Calculated properties

According to WC, Y6SnGeC2 (space group Fm-3m) has a formation energy per atom of -0.7 eV atom⁻¹. According to GGA-PBEsol, BaCuO4 (space group P-1) (remark: without LO-TO splitting) has a highest-frequency Γ mode without LO–TO splitting of 1191 1/cm.